Calculated properties

compound	system	theory	remark	thermodynamic threshold energy at 0 K [eV]
dissociative electron ionisation of isolated ZnCl(NH₂) (products: ZnCl, NH₂⁺, 2 e⁻)	-	B2GP-PLYP-D3(BJ)//ωB97X-D3(BJ)	not checked against measurements	14.54
gas-phase dissociative electron attachment e⁻ + LaCl2(OiPr) → LaCl(OiPr)⁻ + Cl	-	r2SCAN-D4//ωB97X-D3(BJ)	not checked against measurements	4.55
the gas-phase dissociative ionization e⁻ + S2F2 → SF⁺ + SF + 2 e⁻	parent molecule: disulfur difluoride	B2GP-PLYP-D3(BJ)//ωB97X-D3(BJ)	not checked against measurements	13.26
gas-phase ion-pair formation e⁻ + Hdmae → CH2NMe2⁺ + CH2OH⁻ + e⁻	parent molecule: 2-dimethylaminoethanol	B2GP-PLYP-D3(BJ)//ωB97X-D3(BJ)	not checked against measurements	9.05
process CrF(g) + e⁻ → Cr(g) + F⁺(g) + 2e⁻	-	r2SCAN-D4//ωB97X-D3(BJ)	not checked against measurements	22.49
e + MoCl(CO)₃ → CO + MoCl(CO)₂+ + 2e (dissociative ionization, gas phase)	-	B2GP-PLYP-D3(BJ)//ωB97X-D3(BJ)	not checked against measurements; a ground state's spin is unsure	9.99
gas-phase reaction e + CrO₂Cl(NH₂) → CrO₂(NH₂) + Cl⁺ + 2e	-	B2GP-PLYP-D3(BJ)//ωB97X-D3(BJ)	not checked against measurements; the double hybrid and the other functionals disagree; spin-contaminated	18.38
the gas-phase dissociative ionization e⁻ + Fe(NO)2 → Fe(NO) + NO⁺ + 2 e⁻	-	ωB97M-V//ωB97X-D3(BJ)	not checked against measurements; spin-contaminated; a ground state's spin is unsure	11.73
e + HfCl₄(PH₃) → PH₃ + HfCl₄+ + 2e (dissociative ionization, gas phase)	-	PBE0-D3(BJ)//ωB97X-D3(BJ)	not checked against measurements	11.68
gas-phase dissociative electron attachment e⁻ + SnMe2(SiH3) → SnMe(SiH3)⁻ + CH3	-	B2GP-PLYP-D3(BJ)//ωB97X-D3(BJ)	not checked against measurements	0.42
gas-phase dissociative electron attachment e⁻ + C3F8 → i-C3F7 + F⁻	parent molecule: octafluoropropane	r2SCAN-D4//ωB97X-D3(BJ)	not checked against measurements	1.54
dissociation of an isolated ClO₂F molecule into ClOF and O⁻ upon capture of a free electron	-	r2SCAN-D4//ωB97X-D3(BJ)	not checked against measurements	1.88